{"formula": "12R-Cs₂NaCrF₆", "xc": "r2SCAN+U", "density [g/cm³]": 4.45, "energy above competing phases [meV/atom]": -41}
{"formula": "Sr₄Fe₄O₁₁", "sg": "Cmmm, No. 65", "xc": "r2SCAN", "density [g/cm³]": 5.44, "energy above competing phases [meV/atom]": -15, "cohesive energy [eV/atom]": 5.35}
{"formula": "NiSnF₆", "sg": "R3̄, No. 148", "xc": "r2SCAN+U", "density [g/cm³]": 4.67, "energy above competing phases [meV/atom]": -72}
{"formula": "Ga₂Sn₂S₅", "sg": "Pna2₁, No. 33", "xc": "r2SCAN", "density [g/cm³]": 4.09, "energy above competing phases [meV/atom]": -6, "cohesive energy [eV/atom]": 3.68, "measured": "density 4.23 g/cm³ (orthorhombic, calculated from X-ray cell)"}